First-principles data

At the HSE06 hybrid DFT level, the Cu–vacancy complex (Cu_Zn–V_Zn) in wurtzite ZnO (charge -2, spin 1/2, about Cs symmetry, nucleus: Zn with 4 O at 1.88 to 2.01 Å, 3.16 Å from the atom with the most spin, mean of 2 alike) (remark: the isotropic part lacks core polarization) shows an isotropic ⁶⁷Zn hyperfine coupling a of -3.19 MHz and an axial ⁶⁷Zn hyperfine coupling b (A∥ = a + 2b) of -0.37 MHz.

According to PBEsol on HSE06 geometries, the Li–N complex (Li_Zn–N_O) in InGaZnO4 (No. 10) (Ga and Zn ordered in rows, charge -1, spin 1/2, on the O site with 2 Ga and 2 Zn at a mean 2.03 Å, about Cs symmetry, nucleus: Zn with 1 N at 1.96 Å and 3 O at 1.98 to 2.05 Å, 1.96 Å from the atom with the most spin) (remark: the isotropic part lacks core polarization) has an isotropic ⁶⁷Zn hyperfine coupling a of -25.7 MHz and an axial ⁶⁷Zn hyperfine coupling b (A∥ = a + 2b) of -1.96 MHz.